Simulation summary

Compound, Symmetry, Case, Method, Remark, Result
baddeleyite (ZrO2), -, "F_O-Si_Zr, charge +1, on the O site with 3 Zr at 2.05 to 2.16 Å", r²SCAN, "such values missed their lab check, which had only other elements", "initial-state shift in Zr 3d core-electron binding energy (ΔCEBE) from its perfect-crystal value, for a single atom 3.1 Å from the defect center 0.04 eV; initial-state shift in Zr 3d core-electron binding energy (ΔCEBE) from its perfect-crystal value, for a single atom 3.2 Å from the defect center 0.33 eV; initial-state shift in Zr 3d core-electron binding energy (ΔCEBE) from its perfect-crystal value, for a single atom 3.3 Å from the defect center 0.28 eV; initial-state shift in Zr 3d core-electron binding energy (ΔCEBE) from its perfect-crystal value, for a single atom 3.9 Å from the defect center 0.29 eV"
Si-terminated hexagonal MoSi2(10-11) with adsorbed SiBr2I, -, -, RPBE//rev-vdW-DF2, "the same calculation in rev-vdW-DF2 missed its lab check; the surface itself rearranges; some starts fell apart, so it may be short-lived", "formation energy (gas-phase reference states: HBr, SiH4, HI, H2) -1.93 eV"
"native oxide of molybdenum, modeled as amorphous MoO3 with 4.1 OH per nm²", -, "bis(dimethylamino)dimethylsilane adsorbed, 1.46 nm² cell", transition-state theory on r2SCAN+rVV10, not checked against measurements; an electron probably moves on adsorption; one patch of a glass that a learned potential made; the adsorbed molecule is an ion, Arrhenius activation energy of molecular desorption at 250 °C 0.97 eV; log10(A_des / s⁻¹) for molecular desorption at 250 °C 17.8; log10(k_des/s⁻¹) for molecular desorption at 150 °C 6.2; log10(k_des/s⁻¹) for molecular desorption at 250 °C 8.4; log10(k_des/s⁻¹) for molecular desorption at 350 °C 9.9; log10(k_des/s⁻¹) for molecular desorption at 450 °C 11.0
4H-SiC, -, "point defect W_C, 4H polytype, hexagonal (h) C site, neutral, W relaxed off the site, like an interstitial beside a vacancy, 1e20 defects/cm³, averaged over directions", r2SCAN + T-matrix and Boltzmann transport, this method missed its lab check, phonon thermal conductivity at 300 K with mean free paths limited to 20 nm by boundary scattering 20.3 W/mK; phonon thermal conductivity at 300 K with mean free paths limited to 100 nm by boundary scattering 35.5 W/mK; phonon thermal conductivity at 300 K with mean free paths limited to 1000 nm by boundary scattering 50.3 W/mK
reaction Ru(CH2CHCHCH2)(CO)3(g) + 4 (CH3)2NNH2(g) → Ru(s) + 4 CH3NCH2(g) + 4 HCN(g) + 3 CO(g) + 7 H2(g), -, -, r2SCAN+rVV10//rev-vdW-DF2, "this method missed its lab check, putting depositions too far uphill", "reaction energy without zero-point or thermal corrections 10.98 eV; thermodynamic driving force as ΔG of reaction at 200 °C, each gas at 1 bar -0.09 eV; thermodynamic driving force as ΔG of reaction at 300 °C, each gas at 1 bar -1.95 eV; thermodynamic driving force as ΔG of reaction at 400 °C, each gas at 1 bar -3.83 eV"
Zr(NEtMe)4 adsorbed on α-cristobalite SiO2(101) with 4.9 single silanols per nm², -, "coverage 0.61 per nm², intact", ωB97M-V//r2SCAN+rVV10, "the same calculation in r2SCAN+rVV10 missed its lab check; at best metastable, as a reacted form is lower in r2SCAN+rVV10", "adsorption energy, defined as E(adsorbate/surface) − E(surface) − E(free adsorbate) -1.12 eV"
"SnO2 (tetragonal, P42/mnm) with 3.12% Mo occupancy of the Sn site (8.6×10²⁰ cm⁻³)", -, "periodic array of neutral dopants, at the undoped r2SCAN lattice, no spin-orbit coupling", r²SCAN, "not checked against measurements; dopant states pin the Fermi level, so the carrier count is an estimate", Mo contribution to the conduction band minimum 0.7 %; exchange splitting of the conduction band minimum (minority minus majority spin) 0.008 eV
reaction SrF(g) + e⁻ → Sr⁺(g) + F⁻(g) + e⁻, -, -, r2SCAN-D4//ωB97X-D3(BJ), not checked against measurements, minimum energy thermochemically required for the reaction at 0 K 8.01 eV
low-density amorphous InGaZnO4 (4.75 g/cm³), -, "O atom (neighbours Ga at 1.92 Å (which has 4 O), In at 2.04 Å (5 O), In at 2.08 Å (4 O); 2.49 Å from the defect) at an O vacancy holding one H (charge -1; as H on metal; the missing O was bonded to 1 In, 1 Ga and 2 Zn; nearest metals Zn at 1.7 Å, Ga at 2.0 Å, Zn at 2.3 Å, In at 2.5 Å and Zn at 3.2 Å)", LAK on r2SCAN geometries, "such values missed their lab check; a learned potential made the glass; it may ionize in a larger cell; metals trap two of the electrons, and in HSE06 such forms are almost never as stable as charge +1", C_Q(¹⁷O) 4.85 MHz; quadrupolar asymmetry parameter ηQ 0.15
Σ55 (9-52)[11-2] symmetric tilt grain boundary in fcc Ir, -, -, RPBE, the same calculation in r2SCAN missed its lab check, GB energy 1.716 J/m²
cyclo[C(CH2CH2)CHCHCHCH]* + O* → cyclo[C(CHCH2)CHCHCHCH]* + OH* on Mo(110), -, -, harmonic transition-state theory on optB88-vdW//rev-vdW-DF2, the same calculation in rev-vdW-DF2 missed its lab check on barriers, "lg(kf/s⁻¹) at 200 °C, site-normalised, unit coverages 1.7; lg(kf/s⁻¹) at 300 °C, site-normalised, unit coverages 3.8; lg(kf/s⁻¹) at 400 °C, site-normalised, unit coverages 5.2; log10(k_rev/s⁻¹) at 300 °C, per site at unit coverages 5.9"
the gas-phase dissociative ionization e⁻ + SiMe2(OH)2 → SiMe2(OH)⁺ + OH + 2 e⁻, -, -, CCSD(T)//ωB97X-D3(BJ), not checked against measurements, minimum energy thermochemically required for the reaction at 0 K 11.98 eV
non-crystalline In-Zn oxide of metal composition In:Zn = 1:3, -, "O atom (neighbours Zn at 1.96 Å (which has 4 O), Zn at 2.05 Å (4 O), In at 2.07 Å (5 O), Zn at 2.36 Å (5 O), Zn at 2.44 Å (5 O)), defect-free, quenched sample 2, 1 eV broadening, energy scale calibrated to ZnO's measured peak", r2SCAN with a full core hole, such values missed their lab check; a learned potential made the glass, O K-edge onset energy (σ = 0.25 Mb) 531.63 eV; centroid energy of the O K-edge absorption spectrum between 528 and 548 eV 538.35 eV; energy of the 1st of 2 peaks in the oxygen K-edge X-ray absorption spectrum 533.6 eV; O K-edge photoabsorption peak location (no. 2 of 2) 544.9 eV
amorphous Si3N4 with 4.3 NH2 and 4.3 NH per nm², -, "Mo atom (bonded to 4 N, and to N of the surface) of intact adsorbed Mo(NMe2)4, coverage 0.86 per nm²", PBEsol ΔSCF on r2SCAN+rVV10 geometries, "not checked against measurements; one small patch, and a learned potential made the glass; the surface is metastable, as it has a lower form; partly dissociated, with a bond stretched by over 18%; a bond of the surface opens; less sure for a transition metal in a compound", core-level Mo 3d5/2 binding-energy shift (relative to Mo bonded to 4 N in gaseous Mo(NMe2)4) -0.01 eV
amorphous InGaZnO_x (In/Ga/Zn molar ratio 2/1/1), -, "O atom (bonded to 3 In; 3.32 Å from the defect) at an O vacancy holding one H (charge +1; as H on metal; the missing O was bonded to 2 In and 2 Zn; nearest metals Zn at 2.0 Å, In at 2.2 Å, In at 2.2 Å, Zn at 2.5 Å and Zn at 3.5 Å)", r²SCAN, such values missed their lab check; a learned potential made the glass, C_Q(¹⁷O) 4.33 MHz; quadrupolar asymmetry parameter ηQ 0.45
"bare CoSi2(111), ending in a Si-Co-Si trilayer", -, "F atom (bonded to Si of the surface; one of 3 alike) of reacted SF6 (split into F3S (on Co) and 3 × F (on Si)), coverage 0.91 per nm²", r2SCAN ΔSCF on r2SCAN+rVV10 geometries, "its lab check passed, but had no case like this; other products may be lower", "F 1s core-level binding energy (CLBE, Fermi-level reference, aligned to one measured peak) 684.74 eV"
inward migration of H at the NiSi2(111) surface with Si termination, -, "2.0 H atoms/nm², from its most stable site up to 2.58 Å deep to that 2.58 to 5.16 Å deep", rev-vdW-DF2, not checked against measurements, overall classical barrier height (ZPE excluded) 0.68 eV; zero-point energy (ZPE) contribution to the activation barrier -0.12 eV; rate prefactor ν at 300 °C 1.4e+13 s⁻¹
baddeleyite-type HfO2, -, "N_O-N_O, charge +2, spin 1, on the O site with 3 Hf at a mean 2.08 Å and the O site with 3 Hf at a mean 2.08 Å, about C1 symmetry, nucleus: O with 3 Hf at 2.06 to 2.11 Å, 2.66 Å from the atom with the most spin, mean of 2 alike", r2SCAN on HSE06 geometries, in a test radical the isotropic part was over 25% off the all-electron value, ¹⁷O Fermi contact term -5.07 MHz; ¹⁷O dipolar hyperfine coupling T (A∥ = a_iso + 2T) -2.42 MHz
amorphous InGaZnO_x (In/Ga/Zn molar ratio 4/2/3), -, "O atom (bonded to 2 In, 1 Ga and 1 Zn; 3.19 Å from the defect) at an O vacancy (charge 0; the missing O was bonded to 2 In, 1 Ga and 1 Zn; nearest metals In at 1.7 Å, Zn at 1.9 Å, In at 2.5 Å, Ga at 2.6 Å and Zn at 3.5 Å)", LAK on r2SCAN geometries, "such values missed their lab check; a learned potential made the glass; it may ionize in a larger cell; the sign means little, as η is near 1", C_Q(¹⁷O) -1.81 MHz
CaSnO3 (4H), -, "stress-free, space group P31c", HSE06 on r2SCAN+rVV10 geometries, not checked against measurements; the 4H hexagonal cell's phonons weren't tested, calculated bandgap energy 4.20 eV
amorphous InGaZnO_x (In/Ga/Zn molar ratio 10/1/1), -, "In atom (bonded to 5 O; 2.98 Å from the defect) at interstitial H (charge -1; as a hydroxyl; nearest metals In at 2.6 Å, In at 2.6 Å, In at 2.8 Å, In at 2.9 Å and In at 3.0 Å)", r²SCAN, "such values missed their lab check, which had only other elements; a learned potential made the glass; it may ionize in a larger cell; metals trap two of the electrons, and in HSE06 such forms are almost never as stable as charge +1; includes a lasting rearrangement of the glass", ¹¹⁵In quadrupolar coupling constant C_Q 230 MHz; quadrupolar asymmetry parameter ηQ 0.44
"CH3CH2CH2C* on ScSi(010) (Sc/Si termination, cell with c < a < b)", -, -, rev-vdW-DF2, the program warned about an electronic state, sum of net atomic Bader charges over the adsorbate -1.77 e; Δφ on adsorption at 1.16 nm² per adsorbate -0.08 eV; upper end of the adsorbate's harmonic vibrational spectrum 2999 1/cm
W(110) (clean surface), -, "trimethylaluminium adsorbed on a full inhibitor layer of aniline (bound by aniline → C6H6N* + ½ H2; 2.0 per nm²), less one molecule per cell,, 1.48 nm² cell, gas at 10 Pa", transition-state theory on r2SCAN+rVV10, not checked against measurements; with estimated vibrations, "log10 θeq of the intact molecule at 250 °C, neglecting reactions 0.0"
dissociation of SbOF2 into SbOF and F in the gas phase, -, -, B2GP-PLYP-D3(BJ)//ωB97X-D3(BJ), not checked against measurements, 0 K bond dissociation energy 2.80 eV
Cu, #225, "vacancy-trapped boron, B next to 12 Cu", r²SCAN, "rough, from a coarse k-mesh", relaxation volume ΔV_rel -5.2 Å^3
amorphous In2O3, -, "In atom (bonded to 4 O; 3.84 Å from the defect) at an O vacancy (charge +2; the missing O was bonded to 3 In; nearest metals In at 2.4 Å, In at 2.6 Å, In at 2.8 Å, In at 3.8 Å and In at 3.9 Å)", LAK on r2SCAN geometries, "such values missed their lab check, which had only other elements; a learned potential made the glass", ¹¹⁵In quadrupolar coupling constant C_Q -235 MHz
the gas-phase reaction Zr(NMe2)3(OMe) → ZrH(NMe2)3 + HCHO, -, -, PBE0-D3(BJ), not checked against measurements; the saddle lies below the separated products, ΔH‡_298K for a single step 239.0 kJ/mol; entropy of activation at 298 K and 1 bar (one step) -12 J/(mol K)
GaN, -, "F_N-F_N, charge +2, atom: F with 3 Ga at 2.05 to 2.15 Å and 1 F at 2.53 Å, part of the defect", HSE06 ΔSCF on r2SCAN geometries, "such values missed their lab check, which had only other elements", F 1s XPS chemical shift vs. F on the N site (q = +2) -0.31 eV
"a single Mn adatom on Si(111), with one H on each top Si atom", -, -, GGA-PBEsol, "the same calculation in r2SCAN+rVV10 missed its lab check on barriers; the adatom is metastable, as it's lower once it enters or rearranges the surface", "Ed (hopping, easiest direction) 0.349 eV"
Ca7Ni4Sn13, #83, r2SCAN structure, LAK, -, ballistic conductance per unit area across the (001) plane 0.372 ×10¹⁵ S/m²; ballistic conductance per unit area across the (100) plane 0.179 ×10¹⁵ S/m²; ballistic conductance per unit area across the (110) plane 0.181 ×10¹⁵ S/m²; ballistic conductance per unit area across the (101) plane 0.355 ×10¹⁵ S/m²; ballistic conductance per unit area across the (111) plane 0.340 ×10¹⁵ S/m²
polar orthorhombic (Pca21) Hf0.5Zr0.5O2, -, "stress-free, one quasi-random Hf16Zr16O64 cell", DFT-LDA, -, lattice parameter a 5.198 Å; b-axis length 4.997 Å; c-axis lattice parameter 5.014 Å
WSi2, #139, point defect Si_W, RPBE + defect scattering theory, "not checked against measurements; only the initial slope, as a whole at.% may add far less", isotropic average of the dilute-limit defect resistivity per at.% 178 μΩ cm per at.%